Simulation summary

4BS (Pb5O4(SO4)), O-site vacancy (V_O), crystallographic site 4e at (0.14, 0.67, 0.21), synthesis conditions most favoring the defect by r2SCAN with HSE06 band edges (remark: further charges may be stable) -> formation energy with Fermi level at valence band top (charge +2) -2.70 eV, formation energy with Fermi level at valence band top (charge +1) -0.51 eV, formation energy with Fermi level at valence band top (charge 0) 1.59 eV
V2O2BrCl (space group Pmm2) by r2SCAN+U+rVV10 -> net magnetic moment 0.0 μB per atom
A-La2O3, Y–N defect pair (Y_La–N_O) by HSE06 (remark: shallow levels aren't counted) -> lowest stable charge -1 e
monoclinic Sr6Sc2Al4O15 (space group C2), Li-on-Sr substitution (Li_Sr), Wyckoff position 4c at (0.17, 0.53, 0.5), growth conditions giving the defect its lowest formation energy by r2SCAN with HSE06 band edges -> formation energy with Fermi level at valence band top (charge +1) 1.76 eV, formation energy with Fermi level at valence band top (charge 0) 2.10 eV, formation energy with Fermi level at valence band top (charge -1) 3.42 eV
monoclinic ZrF4 (space group P2_1/c), Sb-on-Zr substitution (Sb_Zr), under the most favorable growth conditions for the defect by r2SCAN with HSE06 band edges -> formation energy with Fermi level in mid gap 0.76 eV
rhombohedral ordered ScTe0.5Se0.5 (space group R3m), (01-12) facet, terminated by Te over Sc by r2SCAN -> work function 3.8 eV
tetragonal MgBeSi2P4 (space group I-4), Mg-site vacancy (V_Mg) by r2SCAN with HSE06 band edges (remark: further charges may be stable) -> zero phonon line (electron capture at charge +2) 1.07 eV, relaxation energy (electron capture at charge +2) 0.40 eV, mean phonon energy (electron capture at charge +2) 29 meV, classical barrier to nonradiative capture (electron capture at charge +2) 0.28 eV, emission peak if radiative (electron capture at charge +2) 0.67 eV, emission width at 300 K (electron capture at charge +2) 0.35 eV
monoclinic Cu2CdSiTeSe3 (space group Cm), (001) facet, terminated by a half layer of Cu over 2 Se and, on the other side, terminated by a half layer of Cu over Te by r2SCAN -> mean surface energy 0.29 J/m², mean tensile surface stress averaged over directions 0.1 N/m
β-Si3N4 (space group P63/m), C on Si's site next to a vacancy of N by r2SCAN (remark: C_Si–v_N can rearrange into a lower defect) -> transition level above valence band (+3/+1) 0.14 eV, transition level above valence band (+1/0) 2.44 eV, transition level above valence band (0/-1) 3.03 eV, transition level above valence band (-1/-2) 3.17 eV
monoclinic La2Zr2O7 (space group C2/m), Nb-on-Zr substitution (Nb_Zr) by DD-RSH-CAM -> transition level above valence band (+1/0) 5.46 eV, transition level below conduction band (+1/0) 1.74 eV, transition level above valence band (0/-1) 6.29 eV, transition level below conduction band (0/-1) 0.91 eV
W0.85Hf0.15Se2 (space group P6_3/mmc), random-alloy phase by r2SCAN+rVV10 -> mixing energy 42.0 meV/atom, interaction parameter 0.988 eV per shared site, net spin moment 0.03 μB/atom, density 8.91 g/cm³, volume above Vegard's law -0.7 %
monoclinic Ba3In2P4 (space group C2/c), P on the In site (P_In) by r2SCAN+rVV10 with HSE06 band edges -> transition level above valence band (+2/0) 0.53 eV, transition level below conduction band (+2/0) 1.29 eV, transition level above valence band (0/-2) 1.37 eV, transition level below conduction band (0/-2) 0.45 eV
monoclinic InSiS3 (space group C2/m), F-on-S substitution (F_S), crystallographic site 4i, (x, y, z) = (0.31, 0, 0.11) by r2SCAN+rVV10 with HSE06 band edges -> zero phonon line (hole capture at charge 0) 1.76 eV, relaxation energy (hole capture at charge 0) 0.55 eV, mean phonon energy (hole capture at charge 0) 24 meV, lower bound on the Huang Rhys factor (hole capture at charge 0) 23.0, classical barrier to nonradiative capture (hole capture at charge 0) 0.66 eV, emission peak if radiative (hole capture at charge 0) 1.21 eV
orthorhombic Pd3Bi (space group Pmma), (001) facet, terminated by a half layer of Pd over Pd2Bi2 by r2SCAN -> work function 4.5 eV
rhombohedral Ba3Gd4O9 (space group R32), (0001) facet, terminated by Gd over 3 O by r2SCAN -> empty surface states below conduction bottom 2.20 eV, tensile surface stress averaged over directions -1.7 N/m
ZrP2O7 (space group Pnnm), Al on Zr's site by DD-RSH-CAM (remark: further charges may be stable; The perfect crystal gains by a distortion that a defect or a carrier set off in another calculation, so it is probably unstable at 0 K, and these numbers are for the undistorted form) -> transition level above valence band (0/-1) 2.87 eV, transition level below conduction band (0/-1) 6.15 eV
ZnO, Pm-on-Zn substitution (Pm_Zn) by r2SCAN with HSE06 band edges (remark: further charges may be stable; 4f levels left out) -> transition level below conduction band (+1/0) 0.03 eV
triclinic Cs2Ni(NO3)4 (space group P-1) by r2SCAN+U -> nearest neighbours (N–O) 1.22 Å, nearest neighbours (Ni–O) 2.01 Å, nearest neighbours (Cs–O) 3.06 Å
monoclinic BiIn3Te6 (space group P2_1/m), Sn-on-In substitution (Sn_In), crystallographic site 2e at (0.46, 0.25, 0.66), synthesis conditions most favoring the defect by r2SCAN+rVV10 with HSE06 band edges (remark: further charges may be stable) -> formation energy with Fermi level in mid gap -0.01 eV
scheelite-type KTcO4 (space group I4_1/a), O-site vacancy (V_O), under the most favorable growth conditions for the defect by r2SCAN with HSE06 band edges (remark: further charges may be stable) -> formation energy with Fermi level in mid gap 1.19 eV
Ba2Ni2Ir (space group R-3m) by r2SCAN+rVV10 -> exfoliation energy 40.2 meV/Å², exfoliation energy 125 meV/atom, layer states at Fermi level 0.55 per eV per atom, layer work function 2.79 eV, layer net moment 0.77 μB per formula unit
α-Al2O3, F–Cl defect pair (F_O–Cl_O) by PBE0 (remark: the host may rearrange around Cl_O(-1)) -> binding energy (positive if they attract) (Cl_O(-1) + F_O(-1) → Cl_O–F_O(-2)) 1.65 eV
SrLa2IrO6 (space group P21/c), (010) surface, ending in O over O and LaO, from the bulk band edges by HSE06 -> electron affinity 2.6 eV
orthorhombic InAsS3 (space group Cmc2_1), S-site vacancy (V_S), site 4a: 0 0.08 0.34 by DD-RSH-CAM (remark: further charges may be stable) -> transition level above valence band (+2/0) 1.20 eV, transition level below conduction band (+2/0) 0.35 eV, transition level above valence band (0/-1) 1.29 eV, transition level below conduction band (0/-1) 0.26 eV, transition level above valence band (-1/-2) 1.30 eV, transition level below conduction band (-1/-2) 0.25 eV